r2SCAN meta-GGA predicts that Ni<sub>4</sub>InSi (space group Pmc2<sub>1</sub>) has a colour CIELAB (L*) of 78, a colour CIELAB (a*) of 1, a colour CIELAB (b*) of 8 and a colour CIELAB (C*) of 8.
r2SCAN meta-GGA predicts that CuCoTe<sub>4</sub> (space group C2/m) has a shear modulus of 28.0 GPa, a Young's modulus of 70.8 GPa, a Poisson ratio of 0.26, a density of 7.41 g/cm³, a hydrostatic bulk modulus of 49.4 GPa and a universal anisotropy index of 0.46.
r2SCAN meta-GGA predicts that RbNaReH9 (space group Pnma) has a formation energy of -0.31 eV/atom.
r2SCAN+rVV10 predicts that La6CBi2 (space group Fm-3m) has a wavelength (dip in reflectance) of 540 nm and a reflectance (dip in reflectance) of 28 %.
r2SCAN meta-GGA gives Hf2BiAs (space group R3m) a mean Bader basin volume (Hf) of 15.8 Å³, a mean Bader basin volume (Bi) of 32.6 Å³ and a mean Bader basin volume (As) of 25.5 Å³.
r2SCAN+rVV10 shifted to the HSE06 gap gives Pb<sub>2</sub>PdCl<sub>6</sub> (space group P2<sub>1</sub>/c) a refractive index at 589 nm (at 22° from a) of 2.24, a refractive index at 589 nm (along b) of 2.29 and a refractive index at 589 nm (at 21° from c) of 2.34.
r2SCAN meta-GGA predicts that CaAu<sub>4</sub>Sn (space group F-43m) has a computed band gap of 0.00 eV.
r2SCAN+U predicts that CaCo<sub>4</sub>O<sub>8</sub> (space group C2/m) has a mean Bader charge (Ca) of 1.63 e, a mean Bader charge (Co) of 1.57 e and a mean Bader charge (O) of -0.99 e.